{"compound": "the aqueous oxidation of the Si-Si bond of Si(SiH3)2(OH)-SiH3 (a cluster model of silicon) by H2O2", "system": "1 further explicit water, etchant at 1 mol/L, an alternative to the lowest path found, one-step oxidation", "method": "ωB97M-V/C-PCM//B3LYP-D4", "remark": "this method missed its lab check; probably too high, as this functional overestimates saddles with a long O-O bond", "Δ‡G at 25 °C (greatest increase from the reactants or any preceding local minimum) [kJ mol⁻¹]": 135.9}
{"compound": "decomposition of adsorbed CH3NC to adsorbed CH3N and adsorbed atomic carbon on the Mo(321) surface", "method": "RPBE//rev-vdW-DF2", "remark": "not checked against measurements", "ΔE of reaction with adsorbates at infinite separation [eV]": -0.60}
{"compound": "gas-phase reaction AlBr3(SMe2) → AlBr3 + Me2S", "method": "CCSD(T)//PBE0-D3(BJ)", "BDE at 298 K [kJ mol⁻¹]": 120.1}
{"compound": "aqueous conversion of [Zn(SO4)2(H2O)4]²⁻ (octahedral, singlet, ligand bound by 2 sulfuryl O) to [Zn(SO4)2(H2O)3]²⁻ (square pyramidal, singlet, ligand bound by 2 sulfuryl O)", "system": "balanced by liquid water; ligand, in any protonation state: sulfate", "method": "ωB97M-V/SMD//B3LYP-D4 with no outer waters", "remark": "not checked against measurements", "standard free energy change ΔG° at 25 °C [kJ mol⁻¹]": 3.9}
{"compound": "Zr + Au system (two neutral atoms in free space)", "system": "lowest electronic state found, relative to the separate atoms", "method": "scalar-relativistic PBE0", "remark": "not checked against measurements", "interaction potential at an internuclear distance of 0.35 Å [eV]": 10621.1, "interaction potential at an internuclear distance of 0.4 Å [eV]": 7308.8, "interaction potential at an internuclear distance of 0.45 Å [eV]": 5113.2, "interaction potential at an internuclear distance of 0.5 Å [eV]": 3628.0, "interaction potential at an internuclear distance of 0.6 Å [eV]": 1966.7, "interaction potential at an internuclear distance of 0.7 Å [eV]": 1144.5}
{"compound": "H-passivated Si(111) (initially one H per top-layer Si) with HF added at a coverage of 0.9 nm⁻²", "system": "recoil ejection of SiF from the surface, kick along the outward normal to the group SiF as a whole, which has 3 Si-Si bonds to the surface and whose Si lies 1.63 Å below the highest atom, 1.15 nm² cell at 0 K", "method": "RPBE on r2SCAN geometries", "remark": "the same calculation in r2SCAN missed its lab check on differences between elements' cohesive energies", "frozen-fragment dissociation energy for loss of neutral SiF [eV]": 5.67}
{"compound": "amorphous Al2O3 surface bearing 7.2 OH groups per nm²", "system": "HfCl4 adsorbed on a full inhibitor layer of bis(dimethylamino)dimethylsilane (bound by SiMe2(NMe2)2 + H* → SiC4H12N* + C2H7N; 1.8 per nm²), 1.11 nm² cell", "method": "transition-state theory on HSE06-D3(BJ)//r2SCAN+rVV10", "remark": "not checked against measurements; one patch of a glass that a learned potential made; the slab has a lower form; with estimated vibrations", "Ea(molecular desorption, 250 °C) in the Arrhenius rate law [eV]": 1.52, "common logarithm of k_des in s⁻¹ for the molecularly adsorbed species leaving intact at 150 °C": 0.6, "common logarithm of k_des in s⁻¹ for the molecularly adsorbed species leaving intact at 250 °C": 4.1, "common logarithm of k_des in s⁻¹ for the molecularly adsorbed species leaving intact at 350 °C": 6.4}
{"compound": "4H-SiC", "space_group": "P6_3mc", "system": "iron replacing silicon (Fe(Si)), 4H polytype, charge -2, spin 2, on the hexagonal site of Si, about Cs symmetry, nucleus: C with 3 Si at 1.82 to 1.83 Å and 1 Fe at 2.04 Å, 2.04 Å from the atom with the most spin", "method": "PBEsol on HSE06 geometries", "remark": "sensitive to the k-mesh", "A_iso(¹³C) [MHz]": -1.96, "dipolar ¹³C hyperfine coupling constant T (A∥ = a_iso + 2T) [MHz]": 2.31, "∫(ρ↑ − ρ↓) dV over the atom's Voronoi cell [electrons]": 0.107}